- MgNiO2 (space group P4/mmm), (210) surface, ending in MgO over NiO, from the bulk band edges: r²SCAN+U ionisation energy 5.05 eV
- CuSnF<sub>6</sub>(10-1) surface (space group P-1), top layer a half-occupied layer of F, then 2 F, CuSn, 2 F and 2 F, from the bulk band edges: r²SCAN ionisation energy 8.01 eV
- rock-salt MnO(100) surface (space group Fm-3m), top layer MnO, then MnO, from the bulk band edges: HSE ionisation energy 4.71 eV
- Sc2O3 (space group R-3c), (0001) surface, ending in Sc over 3 O, from the bulk band edges: r²SCAN ionisation energy 4.89 eV
- PdPt<sub>2</sub>F<sub>9</sub>(11-2) surface (space group C2), top layer PtF, then F, from the bulk band edges: HSE ionisation energy 8.77 eV
- Mg3ZnO4 (space group R-3m), (01-18) surface, ending in Mg3ZnO4 over Mg3ZnO4, from the bulk band edges: r²SCAN ionisation energy 5.26 eV
- wolframite-type GaTaO<sub>4</sub>(011) surface (space group P2/c), top layer O, then Ga, from the bulk band edges: r²SCAN ionisation energy 7.28 eV
- Sr8RhSi2O14 (space group C2), (100) surface, ending in O over O and Sr, from the bulk band edges: HSE ionisation energy 5.02 eV
- Tl<sub>2</sub>CS<sub>3</sub>(110) surface (space group C2/c), top layer Tl, then S, from the bulk band edges: HSE ionisation energy 5.09 eV
- Li<sub>7</sub>NbO<sub>6</sub>(11-26) surface (space group R3), top layer O, then LiO, from the bulk band edges: HSE ionisation energy 6.10 eV
- C<sub>20</sub>H<sub>26</sub>O<sub>16</sub>Zn<sub>2</sub>(1-10) surface (space group P-1), top layer HO (out of CH<sub>3</sub>O<sub>2</sub>), then H<sub>3</sub>O, from the bulk band edges: HSE ionisation energy 6.20 eV
- KIrF<sub>6</sub>(02-21) surface (space group R-3), top layer F, then a half-occupied layer of K and F, from the bulk band edges: r²SCAN ionisation energy 6.95 eV
- Y<sub>2</sub>AlF<sub>9</sub>(0001) surface (space group P-3m1), top layer a half-occupied layer of F, then Y, from the bulk band edges: r²SCAN ionisation energy 10.86 eV
- 12R-Cs<sub>2</sub>NaCrF<sub>6</sub>(01-12) surface, top layer Cs, then F, from the bulk band edges: HSE ionisation energy 6.09 eV
- pseudo-scheelite CsReO<sub>4</sub>(101) surface, top layer O, then Cs, from the bulk band edges: r²SCAN ionisation energy 7.18 eV
- bodieite (Bi<sub>2</sub>(SO<sub>4</sub>)(TeO<sub>3</sub>)<sub>2</sub>), (100) surface, top layer O, then O and Bi, from the bulk band edges: HSE ionisation energy 7.77 eV
- K3HSe2O8 (space group C2/c), (100) surface, ending in K over 2 O, from the bulk band edges: r²SCAN ionisation energy 5.97 eV
- VO<sub>2</sub>(110) surface (space group I4/m), top layer O, then V, from the bulk band edges: r²SCAN+U ionisation energy 6.23 eV
- CrSnO<sub>4</sub>(11-1) surface (space group P2<sub>1</sub>/c), top layer O, then O and Cr<sub>2</sub>Sn<sub>2</sub>O<sub>4</sub>, from the bulk band edges: HSE ionisation energy 7.08 eV
- Sr<sub>6</sub>GaN<sub>5</sub>(0001) surface (space group P6<sub>3</sub>/mcm), top layer a half-occupied layer of Sr, then GaN<sub>3</sub>, from the bulk band edges: HSE (remark: The ionisation energy lies outside the usual range, so it may be wrong) ionisation energy 1.55 eV
- Sr<sub>2</sub>ZnBiP(001) surface (space group P2<sub>1</sub>/m), top layer Sr, then Bi, from the bulk band edges: r²SCAN+rVV10 ionisation energy 2.33 eV
- BaSbF<sub>5</sub>(100) surface (space group Pbcm), top layer 2 F, then Sb, from the bulk band edges: HSE ionisation energy 7.91 eV
- BaW<sub>2</sub>O<sub>6</sub>(11-1) surface (space group C2/m), top layer 2 O, then W, from the bulk band edges: HSE ionisation energy 5.02 eV
- half-Heusler TiPtGe(111) surface (space group F-43m), top layer Ti, then Pt, from the bulk band edges: r²SCAN ionisation energy 3.86 eV
- C8H10BaN2O7 (space group C2/c), (111) surface, ending in 2 H (out of CH4O2) over O, half a plane of H, CH2O2 (out of CH4O2) and H, from the bulk band edges: HSE ionisation energy 7.18 eV
- Sr<sub>3</sub>WO<sub>6</sub>(001) surface (space group P2<sub>1</sub>/c), top layer O, then 2 Sr, from the bulk band edges: r²SCAN ionisation energy 4.73 eV
- Zn<sub>3</sub>Mn<sub>3</sub>O<sub>8</sub>(20-1) surface (space group C2/m), top layer a half-occupied layer of Zn, then Zn and O, from the bulk band edges: r²SCAN ionisation energy 3.45 eV
- MgSiAsP(001) surface (space group Cc), top layer a half-occupied layer of AsP, then MgSi, from the bulk band edges: r²SCAN ionisation energy 5.73 eV
- MgZn2Se3 (space group Cc), (33-1) surface, ending in MgZn2Se3 over MgZn2Se3, from the bulk band edges: HSE ionisation energy 6.51 eV
- Pb2ZrTiO6 (space group P4mm), (110) surface, ending in half a plane of Pb2O2 over ZrTiO4, from the bulk band edges: HSE ionisation energy 6.21 eV
- Li8Bi2PdO10 (space group C2/m), (010) surface, ending in Li8Bi2PdO10 over Li8Bi2PdO10, from the bulk band edges: r²SCAN ionisation energy 5.33 eV
- CuGaTeS (space group I212121), (101) surface, ending in Te over Ga, from the bulk band edges: r²SCAN ionisation energy 4.89 eV